{"formula": "hexagonal TaPdCu", "sg": "P6̄m2", "xc": "DFT (PBEsol)", "remark": "without LO-TO splitting", "highest Γ-point phonon frequency [cm^-1]": 259}
{"formula": "tetragonal La₂W₄SiGe₃C₂", "sg": "I4mm", "xc": "PET-MAD-S 1.6 (machine-learned potential)", "remark": "without LO-TO splitting", "highest Γ-point phonon frequency [cm^-1]": 742}
{"formula": "YNiHgGe2", "sg": "I-4m2", "case": "+1.5% biaxial strain in the (001) plane", "xc": "DFT (PBEsol)", "remark": "without LO-TO splitting", "highest Γ-point phonon frequency [cm^-1]": 277}
{"formula": "trigonal Sc₃Pt₂", "sg": "P3̄m1", "xc": "DFT (PBEsol)", "remark": "without LO-TO splitting", "highest Γ-point phonon frequency [cm^-1]": 248}
{"formula": "tetragonal Ni₅SiAs", "sg": "P4/mmm", "case": "uniaxial [001] strain of -0.5%", "xc": "r2SCAN meta-GGA", "remark": "without LO-TO splitting", "highest Γ-point phonon frequency [cm^-1]": 330}
{"formula": "rhombohedral SrAsH", "sg": "R3m", "xc": "DFT (PBEsol)", "remark": "without LO-TO splitting", "highest Γ-point phonon frequency [cm^-1]": 1867}
{"formula": "monoclinic SiSSe", "sg": "C2/m", "case": "under 2 GPa pressure", "xc": "PET-OMat-S+D3(BJ) (machine-learned potential)", "remark": "without LO-TO splitting", "highest Γ-point phonon frequency [cm^-1]": 571}
{"formula": "cubic Pd₃In", "sg": "Pm3̄m", "case": "ε = +1.6% along [110], all other strain components zero", "xc": "SevenNet-0 (machine-learned potential)", "remark": "without LO-TO splitting", "highest Γ-point phonon frequency [cm^-1]": 161}
{"formula": "tetragonal MoCu₂", "sg": "I4/mmm", "xc": "SevenNet-0 (machine-learned potential)", "remark": "without LO-TO splitting", "highest Γ-point phonon frequency [cm^-1]": 203}
{"formula": "cubic Co₇Ga", "sg": "Fm3̄m", "xc": "PET-OMat-S (machine-learned potential)", "remark": "without LO-TO splitting", "highest Γ-point phonon frequency [cm^-1]": 278}
{"formula": "monoclinic Cd₃AsClI₂", "sg": "Pm", "xc": "DFT (PBEsol)", "remark": "without LO-TO splitting", "highest Γ-point phonon frequency [cm^-1]": 240}
{"formula": "monoclinic Rb₂YScSe₄", "sg": "P2/m", "case": "uniaxial [001] strain of +2.4%", "xc": "DFT (PBEsol)", "remark": "without LO-TO splitting", "highest Γ-point phonon frequency [cm^-1]": 244}
{"formula": "trigonal Cd₂ZnTe₃", "sg": "P3m1", "case": "(0001) plane strained biaxially by -0.5%", "xc": "DFT (PBEsol)", "remark": "without LO-TO splitting", "highest Γ-point phonon frequency [cm^-1]": 181}
{"formula": "tetragonal CsAgMgTe₂", "sg": "I4̄m2", "xc": "DFT (PBEsol)", "remark": "without LO-TO splitting", "highest Γ-point phonon frequency [cm^-1]": 253}
{"formula": "hexagonal ZrTe", "sg": "P6̄m2", "xc": "rev-vdW-DF2", "remark": "without LO-TO splitting", "highest Γ-point phonon frequency [cm^-1]": 204}
{"formula": "tetragonal Co₂HfSi₂", "sg": "I4/mmm", "case": "(110) plane strained biaxially by +1%", "xc": "DFT (PBEsol)", "remark": "without LO-TO splitting", "highest Γ-point phonon frequency [cm^-1]": 516}